{"compound": "tetragonal TcOsAl2", "space_group": "P4/mmm", "method": "DFT (PBEsol)", "crystal density [g/cm^3]": 10.37, "DOS(EF) [per eV per atom]": 0.45}
{"compound": "cubic Zn3Te", "space_group": "Pm-3m", "method": "r²SCAN+rVV10", "crystal density [g/cm^3]": 7.07, "decomposition energy (negative if stable) [meV/atom]": 572, "cohesive energy (E_coh) [eV/atom]": 1.58, "DOS(EF) [per eV per atom]": 0.40}
{"compound": "hexagonal LaB3N4", "space_group": "P-6m2", "method": "DFT (r2SCAN)", "crystal density [g/cm^3]": 4.20, "cohesive energy (E_coh) [eV/atom]": 6.53}
{"compound": "orthorhombic RbAcZr2O6", "space_group": "Pmn21", "method": "DFT (r2SCAN)", "crystal density [g/cm^3]": 6.76, "decomposition energy (negative if stable) [meV/atom]": -5, "cohesive energy (E_coh) [eV/atom]": 6.72}
{"compound": "YbIrIn5", "space_group": "P4/mmm", "method": "DFT (r2SCAN)", "crystal density [g/cm^3]": 9.75, "decomposition energy (negative if stable) [meV/atom]": -29, "cohesive energy (E_coh) [eV/atom]": 3.48, "DOS(EF) [per eV per atom]": 0.37}
{"compound": "monoclinic Th2CoIrSi2", "space_group": "Cm", "method": "DFT (r2SCAN)", "crystal density [g/cm^3]": 10.60, "decomposition energy (negative if stable) [meV/atom]": 47, "cohesive energy (E_coh) [eV/atom]": 6.36, "DOS(EF) [per eV per atom]": 0.69}
{"compound": "La2ThO4Te", "space_group": "P4/mmm", "method": "DFT (r2SCAN)", "crystal density [g/cm^3]": 7.53, "decomposition energy (negative if stable) [meV/atom]": 14, "cohesive energy (E_coh) [eV/atom]": 7.05}
{"compound": "PaSb2", "space_group": "P4/nmm", "method": "r²SCAN+rVV10", "crystal density [g/cm^3]": 9.72, "cohesive energy (E_coh) [eV/atom]": 4.78, "DOS(EF) [per eV per atom]": 0.76}
{"compound": "trigonal Y2ZrO2I4", "space_group": "P3m1", "method": "optB86b-vdW", "crystal density [g/cm^3]": 5.77, "decomposition energy (negative if stable) [meV/atom]": 58, "DOS(EF) [per eV per atom]": 0.05}
{"compound": "rhombohedral Cs6Sb2Se7", "space_group": "R3", "method": "r²SCAN+rVV10", "crystal density [g/cm^3]": 4.20, "decomposition energy (negative if stable) [meV/atom]": 43, "cohesive energy (E_coh) [eV/atom]": 3.02}
{"compound": "rhombohedral NaBa(BH4)2", "space_group": "R-3m", "method": "DFT (r2SCAN)", "crystal density [g/cm^3]": 2.50, "cohesive energy (E_coh) [eV/atom]": 3.23, "DOS(EF) [per eV per atom]": 0.17}
{"compound": "KCaIrH6", "space_group": "F-43m", "method": "DFT (r2SCAN)", "crystal density [g/cm^3]": 4.33, "decomposition energy (negative if stable) [meV/atom]": -14, "cohesive energy (E_coh) [eV/atom]": 3.28}
{"compound": "PtI2", "space_group": "Pnnm", "experiment": "PtI2 (P21/c): density = 7.65 g/cm³", "method": "r²SCAN+D4", "crystal density [g/cm^3]": 6.94, "decomposition energy (negative if stable) [meV/atom]": 44}
{"compound": "hexagonal RaIn2Sb2", "space_group": "P-6m2", "method": "r²SCAN+rVV10", "crystal density [g/cm^3]": 6.38, "decomposition energy (negative if stable) [meV/atom]": 31, "cohesive energy (E_coh) [eV/atom]": 3.10, "DOS(EF) [per eV per atom]": 0.01}
{"compound": "monoclinic Sr2PbO3", "space_group": "Cm", "method": "DFT (r2SCAN)", "crystal density [g/cm^3]": 6.81, "decomposition energy (negative if stable) [meV/atom]": 30, "cohesive energy (E_coh) [eV/atom]": 4.86}
{"compound": "WOBr4", "space_group": "I4", "method": "r²SCAN+D4", "crystal density [g/cm^3]": 5.35, "decomposition energy (negative if stable) [meV/atom]": -29}
{"compound": "trigonal Pt2HfO6", "space_group": "P-31m", "method": "DFT (r2SCAN)", "crystal density [g/cm^3]": 10.78, "decomposition energy (negative if stable) [meV/atom]": 69, "cohesive energy (E_coh) [eV/atom]": 5.48}
{"compound": "ThTe2Cl2", "space_group": "P-1", "method": "r²SCAN+D4", "crystal density [g/cm^3]": 5.30}
{"compound": "NaZnP", "space_group": "P63/mmc", "method": "DFT (PBEsol)", "crystal density [g/cm^3]": 3.35}
{"compound": "cubic CaPdHg2", "space_group": "Fm-3m", "method": "DFT (r2SCAN)", "crystal density [g/cm^3]": 10.70, "decomposition energy (negative if stable) [meV/atom]": 82, "cohesive energy (E_coh) [eV/atom]": 2.25, "DOS(EF) [per eV per atom]": 0.37}
{"compound": "orthorhombic BaZn4As2", "space_group": "Cmmm", "system": "treated as non-magnetic", "method": "DFT (r2SCAN)", "crystal density [g/cm^3]": 6.38, "cohesive energy (E_coh) [eV/atom]": 2.41, "DOS(EF) [per eV per atom]": 0.214}
{"compound": "orthorhombic AgZn2InTe4", "space_group": "Pmn21", "method": "r²SCAN+rVV10", "crystal density [g/cm^3]": 5.85, "decomposition energy (negative if stable) [meV/atom]": 12, "cohesive energy (E_coh) [eV/atom]": 2.82}
{"compound": "orthorhombic VO(OH)2 (oxovanadium(IV) hydroxide)", "space_group": "Amm2", "experiment": "VO(OH)2 (duttonite, C2/c): density = 3.24 g/cm³", "method": "r²SCAN+rVV10", "crystal density [g/cm^3]": 3.38, "decomposition energy (negative if stable) [meV/atom]": 6, "cohesive energy (E_coh) [eV/atom]": 4.89}
{"compound": "rhombohedral Rb3Cu3As2", "space_group": "R-3m", "method": "r²SCAN+rVV10", "crystal density [g/cm^3]": 4.70, "decomposition energy (negative if stable) [meV/atom]": 0, "cohesive energy (E_coh) [eV/atom]": 2.98}